First-principles data

We ran optB88-vdW//r²SCAN+rVV10 on the reaction O-H* + Hf(OtBu)4 → O-Hf(OtBu)3* + tBuOH (Hf(OtBu)4 = tetrakis(tert-butoxo)hafnium) at a full inhibitor layer of aniline (bound by aniline + OH* → C6H6N* + H2O; 4.2 per nm²) on a-HfO₂ with a surface OH coverage of 6.7 per nm² (1.19 nm² cell) (remark: not checked against measurements; a surface atom is drawn up, over an unknown barrier; one patch of a glass that a learned potential made; the separated products may be too high) and found that its net reaction energy with reactants and products at infinite separation is 0.51 eV.

When the reaction SiHBr* → SiBr* + H* on Si-terminated tetragonal WSi2(112) is calculated with r²SCAN+rVV10//rev-vdW-DF2 (remark: not checked against measurements; the surface itself rearranges), the reaction energy at infinite separation of the adsorbed species is -0.22 eV.

When the reaction Ru(PhEt)* → Ru(cyclo[C(CHCH3)CHCHCHCHCH])* + H* on Ru(10-11) (PhEt: ethylbenzene) is calculated with RPBE//rev-vdW-DF2 (remark: this method puts whole depositions too far uphill), the reaction energy at infinite separation of the adsorbed species is -0.03 eV.

When the reaction Mo(CH2CHCH2)Cp(CO)* → Mo(CH2CHCH2)(CO)* + (Cp)* on Mo(321) is calculated with optB88-vdW//rev-vdW-DF2 (remark: this method puts whole depositions too far uphill), the reaction energy at infinite separation of the adsorbed species is -0.85 eV.

When the reaction Ti-O + NH3 → Ti-NH2 + H-O of one molecule with one Ti-O bond in TiO₂ (amorphous) (at one 1.92 Å bond picked as typical, with the attacked Ti bonded to 6 O, and the leaving O to 3 Ti at angles of 97° and 155° to the bond) is calculated with r²SCAN+rVV10 (remark: this method missed its lab check on reaction energies; a learned potential made the glass; other bonds change too; the search is unsure in glasses with a metal; the attacked bond doesn't fully break), the net reaction energy E_rxn (reference: molecule in vacuum and empty glass matrix, negative values favorable) is 1.11 eV.

When the reaction H* + H* → H2(g) (recombinative desorption) at the two atoms of one dimer (Si-H and Si-H) on Si(001)-(2×1):H at an in-plane strain of +3.0% (2.51 nm² cell) is calculated with rev-vdW-DF2//r²SCAN+rVV10 (remark: not checked against measurements), the reaction energy ΔEr to the isolated products is 1.94 eV, the ΔE_rxn (adsorbed products, before desorption) is 1.89 eV and the desorption energy of the gaseous product is 0.05 eV.

When the reaction AlHI* → AlH* + I* on Al-terminated Al3Ti(110) is calculated with optB88-vdW//rev-vdW-DF2 (remark: this method puts whole depositions too far uphill), the reaction energy at infinite separation of the adsorbed species is 0.17 eV.

We ran r²SCAN+rVV10 on the reaction Si-N + NH3 → Si-NH2 + H-N of one molecule with one Si-N bond in Si₄O₅N₂ (amorphous) (lowest found in a search over such bonds) (remark: this method missed its lab check on reaction energies; a learned potential made the glass) and found that its net reaction energy E_rxn (reference: molecule in vacuum and empty glass matrix, negative values favorable) is -1.88 eV.